| compound | space group | functional | remark | highest phonon wavenumber at q = 0 (without LO–TO splitting) [cm⁻¹] |
|---|---|---|---|---|
| IrCo3Si4 | R3 | DFT-PBEsol | without LO-TO splitting | 436 |